* AlN (space group P63mc), ordered alloy with Ga on 1 of 6 Al sites, wurtzite structure, neutral Al5GaN6 cell of symmetry P31m, in shear on (10-10) along [-12-10], other stresses relaxed: DFT (r2SCAN) true shear stress at a shear strain of 21% 20.0 GPa, true shear stress at a shear strain of 24.5% 20.3 GPa, true shear stress at a shear strain of 26.2% 20.1 GPa, true shear stress at a shear strain of 28% 19.4 GPa